DFT results

Within DFT-r2SCAN, a neutral missing S atom (Va_S) (next to 1 Mo and 2 Nb) in Nb₂MoVS₈ (space group #25) (24 atoms per supercell) is found to have a DOS within ~0.4 eV of EF of 0.336 states/eV per atom, a spin polarization near EF of -27.64 %, a total spin magnetic moment of the cell of 4.842 μB and a largest single-site spin moment (m_max) of 1.223 μB.
Within r2SCAN+SOC, In substituting for Ru in RuB (space group P-6m2) (1 in 18) is found to have a DOS within ~0.4 eV of EF of 0.311 states/eV per atom.
Within optB88-vdW, Rh5Ge7 (space group I4mm) is found to have a DOS within ~0.4 eV of EF of 0.417 states/eV per atom.
Hg incorporated on the Au sublattice (Hg_Au) (site 1 of 2) in Au₃Ag₁₂Cu (space group #123) (1 of 6 replaced) was studied in DFT-r2SCAN, where its DOS within ~0.4 eV of EF equals 0.270 states/eV per atom.
Within DFT-HSE06, a neutral Y antisite on the Ga site (Y_Ga) in YAu₂Ga₂ (space group #139) (25 atoms per supercell) is found to have a DOS within ~0.4 eV of EF of 0.356 states/eV per atom.
Within rMS-RPBEl, Heusler FeCo2Ge (space group Fm-3m) (remark: doubtful: the average over energy may be far from the value at the Fermi level itself, and can even change the other way) is found to have a DOS within ~0.4 eV of EF of 0.596 states/eV per atom and a spin polarization near EF of -46.75 %.
Co substituting for Pd in L12 PdCu3 (space group Pm-3m) (1 in 8) was studied in HSEsol, where its DOS within ~0.4 eV of EF equals 0.223 states/eV per atom, its spin polarization near EF equals -3.35 % and its largest single-site spin moment (m_max) equals 1.991 μB.
A neutral missing Au atom (v_Au) in Ba₅Pd₂Au (space group #69) (32 atoms per supercell) was studied in DFT-PBEsol (remark: doubtful: it relaxed to a cell whose proportions differ from the given one's by over 8%), where its DOS within ~0.4 eV of EF equals 0.749 states/eV per atom.
Cu2NiAl3 (space group P4/mmm) was studied in DFT-PBEsol, where its DOS within ~0.4 eV of EF equals 0.225 states/eV per atom.
Within DFT-r2SCAN, a neutral vanadium antisite on the Te site in a sheet of Hf₂VS₄Te₂ (27 atoms per supercell) is found to have a DOS within ~0.4 eV of EF of 0.259 states/eV per atom, a spin polarization near EF of 77.48 %, a total spin magnetic moment of the cell of 10.52 μB and a largest single-site spin moment (m_max) of 2.898 μB.
Y₂Pd₂Ga (space group #127) was studied in DFT-HSE06, where its DOS within ~0.4 eV of EF equals 0.452 states/eV per atom.
Au incorporated on the Ir sublattice (Au_Ir) (next to 3 In and 6 Y) in Y₃Ir₂In₄ (space group #174) (with 16.7% gold) was studied in DFT-r2SCAN, where its DOS within ~0.4 eV of EF equals 0.522 states/eV per atom.